DFT results

With GGA-PBEsol, we obtain for Ce2Mn2C3 (space group C2/m) a ΔEf of -0.3 eV per atom.